* AsGa7P6 in Cm, V_P^× defect (site 6 of 6), 28-atom cell, from the pure elements: LDA (remark: doubtful: it includes the strain energy of another functional's geometry) formation energy 3.53 eV
* BFeIr, (100) thin film, about 8 Å thick (on the ordered crystal's own axes), with Ru for the outermost Fe: HSE06 net magnetic moment 0.88 μB per atom
* GaIn4P4Sb (100) surface in Imm2, 8.4 Å film: HSE06 electron affinity 3.71 eV
* AsIn4N2P in P1, S_N defect (site 1 of 2), 1 in 8: HSE12s density of states within about 0.4 eV of the Fermi level 0.066 states/eV per atom
* HfTaGe in P4/nmm, (001) surface, 14.8 Å film: optB88-vdW work function 3.28 eV
* Zr2TiRuN4 in P21/m, neutral N vacancy (next to 3 Ti and 3 Zr), 32-atom cell: HSEsol density of states within about 0.4 eV of the Fermi level 0.214 states/eV per atom
* InPd8 in I4/mmm: r2SCAN lattice constant a 8.389 Å, lattice constant c 3.927 Å, density 11.61 g/cm³, mean distance to the nearest neighbour 2.776 Å, shortest distance between two atoms 2.774 Å
* BaCuSi in P-6m2, Pd substituting for Cu, 1 in 12: PBEsol substitution energy -0.90 eV
* Ag4Hg3Se9Sn2 in P1, Au_Hg defect (site 1 of 3), 1 in 6: vdW-DF-C09 computed gap between filled and empty levels 0.000 eV
* FeNb2V in P4/mmm: r2SCAN density of states within about 0.4 eV of the Fermi level 0.841 states/eV per atom
* Ba2Cu2Se5Th in C2/m, Th_i^× defect, 30-atom cell: r2SCAN largest shift of a host atom 1.485 Å
* D022 VAl3 in I4/mmm, Be substituting for Al (site 2 of 2), 1 in 27: HSE12s density of states within about 0.4 eV of the Fermi level 0.250 states/eV per atom
* CrHO2 in Cc, V_O^× defect (site 1 of 2), 32-atom cell: MS-PBEl net spin moment of the cell 0.000 μB, largest spin moment on one atom 2.828 μB
* CGa4N3Zr8 in P-3m1, V_Ga^× defect (site 2 of 2), 48-atom cell, from the pure elements: r2SCAN formation energy 2.80 eV
* Ge2Si2TaW in P4/mmm: r2SCAN volume 14.7 Å³ per atom
* Na2TiF6 in P-31m, neutral Na vacancy, 27-atom cell: r2SCAN net spin moment of the cell 1 μB, largest spin moment on one atom 0.169 μB
* HfTi2Te6, neutral Hf vacancy in a sheet, 36-atom cell, from the pure elements: r2SCAN+D3(BJ) formation energy 4.93 eV
* magnesium telluride in R-3m, Bi_Te defect, 1 in 14: MS-B86bl net spin moment of the cell 0.999 μB, largest spin moment on one atom 0.279 μB
* ZrSnO4 in C2/c, (001) surface, 5.7 Å film: HSE06 surface energy 1.54 J/m²
* Al2Au2BaMg (11-20) surface in P-3m1, 6.7 Å film: r2SCAN+D4 work function 3.63 eV
* BaGe2NiRu in I-4m2, Ge_Ni^× defect, 25-atom cell: optPBE-vdW density of states within about 0.4 eV of the Fermi level 0.559 states/eV per atom
* MgCu4Sn-type LaMgNi4, V_La^× defect, 24-atom cell, from the pure elements: PBEsol formation energy 2.79 eV
* CoCu8 (110) surface in I4/mmm, 10.6 Å film: EAM (force field) surface energy 1.53 J/m²
* Pb2Se5Sn8Te5 in P1, Sn_Pb^× defect (next to 6 Se), 40-atom cell: HSE06 computed widest gap near the Fermi level 0.309 eV, computed gap between filled and empty levels 0.309 eV
* AuNi4Ti in F-43m, V_Ti^× defect, 24-atom cell: r2SCAN+rVV10 density of states within about 0.4 eV of the Fermi level 0.965 states/eV per atom
* BaCa3Sr2 (110) surface in P4/mmm, 9.7 Å film: r2SCAN density of states within about 0.2 eV of the Fermi level 1.483 states/eV per atom
* Ba3O9Sc2Ta in P-3m1, V_Ba^× defect (site 2 of 2), 30-atom cell: r2SCAN+SOC density of states within about 0.4 eV of the Fermi level 0.727 states/eV per atom
* GeNiY2 in P21/m: LDA (remark: doubtful: it includes the strain energy of another functional's geometry) formation energy -0.66 eV per atom
* lanthanum platinum borocarbide (100) surface in I4/mmm, 9.6 Å film: r2SCAN+SOC work function 4.15 eV
* FePtTi2 (110) surface in P4/mmm, 6.0 Å film: PBEsol density of states within about 0.2 eV of the Fermi level 0.791 states/eV per atom
* GeMn2Se4 in I-42m: LDA (remark: not the ground state) density of states within about 0.2 eV of the Fermi level 0.200 states/eV per atom, spin polarisation near the Fermi level 62.35 %, largest spin moment on one atom 4.153 μB
* Ag2GeHgS3Se (010) surface in Cm, 15.9 Å film: HSE06 mean distance to the nearest neighbour 2.351 Å, distance between the film's outermost nuclei 15.90 Å, shortest distance between two atoms 2.149 Å